Calculated properties

crystal & space group & case & measured & functional & remark & surface energy σ [J/m²] \\
\hline
WGeSi(110) slab & I4mm, tetragonal & 11.6 Å film & - & PET-MAD-S 1.6 (machine-learned potential) & - & 1.7 \\
orthorhombic Cu$_2$GeSe$_3$(100) slab & - & 4.0 Å film & - & PBE+D3(BJ) & doubtful: it includes the strain energy of another functional's geometry & 0.5 \\
YIrC$_2$(110) slab & Amm2, orthorhombic & 8.5 Å film & - & PBE & - & 1.2 \\
TiO$_2$(001) slab & Pnma, orthorhombic & 13.6 Å film & TiO2 (rutile, P42/mnm): mean surface energy 2.2 J/m² (anhydrous surface) & PBE & - & 0.7 \\
NaBiS$_2$(11$\bar{2}$0) slab & R$\bar{3}$m, rhombohedral & 6.0 Å film & - & r²SCAN & doubtful: it includes the strain energy of another functional's geometry & 0.7 \\
WTiSi2 & P-6m2 & (010) surface, 5.9 Å film & - & r²SCAN & doubtful: it includes the strain energy of another functional's geometry & 2.1 \\
In$_2$Al$_2$PAs$_3$(010) slab & Cm, monoclinic & 10.3 Å film & - & PBEsol & - & 0.7 \\
HfMoFe$_2$Sb$_2$(11$\bar{2}$0) slab & R3m, rhombohedral & 4.2 Å film & - & RPBE+U & doubtful: it includes the strain energy of another functional's geometry & 1.5 \\
Ge$_2$SeTe(010) slab & Cm, monoclinic & 10.1 Å film & - & r²SCAN & - & 0.3 \\
antifluorite Na$_2$Te(110) slab & - & 7.8 Å film & - & LDA & doubtful: it includes the strain energy of another functional's geometry & 0.3 \\
ScInN$_2$(110) slab & P4/mmm, tetragonal & 9.1 Å film & - & PET-MAD-S 1.6 (machine-learned potential) & - & 1.1 \\
PdTe2 & P-3m1 & (10-10) surface, 7.0 Å film & - & PBEsol & - & 0.4 \\
Al$_2$PAs(11$\bar{2}$0) slab & R3m, rhombohedral & 9.9 Å film & - & PBE+D3 & doubtful: it includes the strain energy of another functional's geometry & 1.0 \\
Cu3Ti-type Cu$_3$Sn(100) slab & - & 6.4 Å film & - & r²SCAN & - & 1.0 \\
Fe$_3$PtPd$_2$(110) slab & P4/mmm, tetragonal & 5.8 Å film & - & PET-OMat-S (machine-learned potential) & - & 1.9 \\
Ta$_3$Ge$_4$Si$_2$(001) slab & C2, monoclinic & 20.0 Å film & - & LDA & doubtful: it includes the strain energy of another functional's geometry & 2.4 \\
Co2FeSi & Fm-3m & (110) surface, 7.8 Å film & - & SevenNet-l3i5 (machine-learned potential) & - & 1.7 \\
Si$_3$CGe$_2$(100) slab & I$\bar{4}$m2, tetragonal & 5.4 Å film & - & LDA & doubtful: it includes the strain energy of another functional's geometry & 1.3 \\
ZrTi$_4$N$_5$(001) slab & I4/m, tetragonal & 6.4 Å film & - & PW91 & doubtful: it includes the strain energy of another functional's geometry & 1.3 \\
HfZrN$_2$(11$\bar{2}$0) slab & P$\bar{6}$m2, hexagonal & 4.7 Å film & - & PBE & doubtful: it includes the strain energy of another functional's geometry & 2.6 \\
β-Co(110) slab & - & 9.8 Å film & Co (Fm-3m): mean surface energy 1.95 J/m² (solid at melting point) & EAM (force field) & - & 2.6 \\
In3Al3P3Sb2As & P31m & (10-10) surface, 12.6 Å film & - & r²SCAN & - & 0.3 \\
Ga$_2$Al$_2$P$_3$As(010) slab & Cm, monoclinic & 3.9 Å film & - & PBE & - & 0.6 \\
AgAl(11$\bar{2}$0) slab & R$\bar{3}$m, rhombohedral & 10.4 Å film & - & PBEsol & doubtful: it includes the strain energy of another functional's geometry & 1.0 \\
HfTa3 & Cmmm & (010) surface, 9.5 Å film & - & LDA & doubtful: it includes the strain energy of another functional's geometry & 2.3 \\
InBi(100) slab & P4/nmm, tetragonal & 12.2 Å film & - & PBEsol & - & 0.5 \\
ZrMoN$_2$(11$\bar{2}$0) slab & P$\bar{6}$m2, hexagonal & 4.5 Å film & - & LDA & doubtful: it includes the strain energy of another functional's geometry & 2.1 \\
LuTaO$_4$(010) slab & Pc, monoclinic & 15.1 Å film & - & LDA & doubtful & 1.1 \\
zinc-blende GaP & F-43m & (110) surface, 17.3 Å film & surface energy 1.9 J/m² (zinc-blende, (110) face) & PBEsol & - & 0.9 \\
GaAl5N6 & P31m & (10-10) surface, 14.1 Å film & - & PBEsol & - & 2.4 \\
B20 CoSi & P213 & (001) surface, 4.4 Å film & - & WC & doubtful: it includes the strain energy of another functional's geometry & 2.3 \\
Ti3Ag & Pm-3m & (111) surface, 11.7 Å film & - & EAM (force field) & - & 1.2 \\